Calculated properties

bcc Mo Σ13(431)[-111] symmetric tilt GB with Si solute, substituting for Mo, 0.99 solute atoms per nm² by DFT (r2SCAN) → minimum Si-Mo distance 2.47 angstrom, Q_Bader of solute Si -0.65 e, additional expansion perpendicular to the boundary plane vs. the clean boundary -0.05 angstrom